DFT results

1. Hg2BiSbAs2 (Pm, No. 6), 1/1 SL: PET-OMAD-S (machine-learned potential) incompressibility 24 GPa
2. TiNi2Al2 (R3m, No. 160): PBEsol mass per unit volume 5.538 g/cc, ⟨dNN⟩ 2.508 Å, lattice parameter a 2.727 Å, lattice parameter c 30.61 Å, mean Ni–neighbor distance (12 nearest neighbors) 2.621 Å
3. Sc6BC (P2/c, No. 13), 2/2 SL: PBEsol mass per unit volume 3.064 g/cc, ⟨dNN⟩ 2.520 Å, lattice parameter a 8.648 Å, lattice parameter b 6.875 Å, lattice parameter c 5.605 Å, β (conventional cell) 107.9 °
4. FeCo2Ni2 (P4/n, No. 85), 2/2 SL: PBEsol+DMFT largest lasting magnetic moment of any d shell in the paramagnetic regime 2.137 Bohr magnetons, max. instantaneous d moment 2.530 Bohr magnetons
5. LaCuAuGaGe (Imm2, No. 44), 3/3 SL: r2SCAN mass per unit volume 9.168 g/cc, ⟨dNN⟩ 2.682 Å, lattice parameter a 4.356 Å, lattice parameter b 4.356 Å, lattice parameter c 31.03 Å, mean Ge–neighbor distance (5 nearest neighbors) 2.550 Å
6. La2Au8InAg (P-4m2, No. 115), 1/1 SL: mTASK D(E) averaged from about 0.4 eV below to about 0.4 eV above EF 0.395 states/eV per atom
7. Na2TiCrSe4 (P2/m, No. 10): MN15-L net spin moment 0.50 μ_B/atom
8. Nb4Ru2Co3Pt3 (R-3m), 2 + 2 superlattice: r2SCAN net spin moment 0.54 μ_B/atom
9. SnAt2, sheet, two layers, turned 180°, At over At: r2SCAN+rVV10 ionization energy 5.40 eV
10. GaAlSeS, free-standing 2D crystal: PET-MAD-S 1.6+D3(BJ) (machine-learned potential) enthalpy of formation -0.82 eV atom⁻¹
11. La2FeRuAl6 (P4/mmm, No. 123), 1/1 SL: MACE-MPA-0 (machine-learned potential) volume 20.2 Å³/atom
12. Ni2CuAuSn8 (P4/mmm, No. 123), 1/1 SL: MACE-MPA-0 (machine-learned potential) G_Hill 16.03 GPa, E_Hill 44.75 GPa, elastic stiffness constant C11 96.35 GPa, elastic stiffness constant C12 69.76 GPa, elastic stiffness constant C13 50.71 GPa, elastic stiffness constant C33 111.8 GPa
13. Ni4SnBiSb2 (Pmm2), 1 + 1 superlattice: PET-OMat-S (machine-learned potential) incompressibility 96 GPa
14. VFe2NiPt (P2/c), 2 + 2 superlattice: vdW-DF2 (remark: doubtful) D(E) averaged from about 0.4 eV below to about 0.4 eV above EF 1.196 states/eV per atom, spin polarization around the Fermi energy -17.37 %, largest atomic spin magnetic moment 2.258 Bohr magnetons
15. Zr2PtCo3Si2Ge2 (Pmm2, No. 25), 1/1 SL: LDA (remark: doubtful: it includes the strain energy of another functional's geometry) enthalpy of formation -0.77 eV atom⁻¹
16. Ta5V5Ru2 (Pmma, No. 51), 2/2 SL: r2SCAN D(E) averaged from about 0.4 eV below to about 0.4 eV above EF 0.827 states/eV per atom
17. Co2PtPdCu2 (P-4m2, No. 115): PBEsol D(E) averaged from about 0.4 eV below to about 0.4 eV above EF 1.339 states/eV per atom, spin polarization around the Fermi energy -79.09 %, largest atomic spin magnetic moment 1.926 Bohr magnetons
18. BaPtGaSnGe (Aem2), 1 + 1 superlattice: MACE-MPA-0 (machine-learned potential) G_Hill 30.20 GPa, E_Hill 78.10 GPa, polycrystalline Poisson's ratio ν (Hill average) 0.293, polycrystalline P-wave velocity 3.549 km/s, S-wave velocity of the polycrystalline material 1.920 km/s, Debye temperature from elastic constants 221.0 K
19. VSnO4 (Cmmm, No. 65), 1/1 SL: r2SCAN volume 10.9 Å³/atom
20. SrLiIn2Sn (I4mm, No. 107): vdW-DF-cx (remark: doubtful: it includes the strain energy of another functional's geometry) enthalpy of formation -0.44 eV atom⁻¹
21. Hf4Fe3Ir (P4/mmm, No. 123): HSE06 net spin moment 0.57 μ_B/atom
22. L10 NiFe (P4/mmm): HSE06 D(E) averaged from about 0.4 eV below to about 0.4 eV above EF 0.520 states/eV per atom, spin polarization around the Fermi energy -63.23 %, largest atomic spin magnetic moment 3.257 Bohr magnetons [observed: Fe0.5Ni0.5 (alloy, Fm-3m): ordered moment 2.6 μB (for Fe, neutron diffraction and magnetometry)]
23. Bi2O3 (P-3m1): DD-r2SCANH calculated energy gap 2.16 eV [observed: Bi2O3 (phase not stated): band gap 2.8 eV (n-type)]
24. Sc3TiNi2 (P4/mmm, No. 123): PBEsol lattice parameter a 3.137 Å, lattice parameter c 10.19 Å, mass per unit volume 4.969 g/cc, ⟨dNN⟩ 2.746 Å, mean Ni–neighbor distance (13 nearest neighbors) 2.857 Å
25. Zn2Hg4TeSSe4 (Cm), 1 + 1 superlattice: HSE06 calculated energy gap 0.53 eV
26. NaLaNiCuAs2 (P-6m2, No. 187), 2/2 SL: r2SCAN+rVV10 enthalpy of formation -0.73 eV atom⁻¹
27. ZnCN2 (R-3m, No. 166): PET-OMAD-S (machine-learned potential) G_Hill 28.19 GPa, E_Hill 78.31 GPa, elastic stiffness constant C11 149.0 GPa, elastic stiffness constant C12 68.32 GPa, elastic stiffness constant C13 83.25 GPa, elastic stiffness constant C33 390.2 GPa
28. Ag2SnAs2 (P-3m1, No. 164): SevenNet-0 (machine-learned potential) incompressibility 57 GPa
29. Mn2Rh2Co2AlGa (P-4m2, No. 115), 1/1 SL: SOGGA D(E) averaged from about 0.4 eV below to about 0.4 eV above EF 0.596 states/eV per atom, spin polarization around the Fermi energy 70.32 %, largest atomic spin magnetic moment 3.047 Bohr magnetons
30. Eu2Ir3Pt (R-3m, No. 166): PBEsol volume 18.1 Å³/atom
31. FeIr4ZnGa2 (P4/mmm): LDA incompressibility 269 GPa
32. La2AgAuIn6 (P4mm, No. 99), 2/2 SL: PET-OMAD-S (machine-learned potential) enthalpy of formation -0.43 eV atom⁻¹